First-principles data

Crystal, Symmetry, Method, Electron effective mass [electron masses]
BaSrZnTeO₆, F4̄3m, DFT-PBEsol, 0.22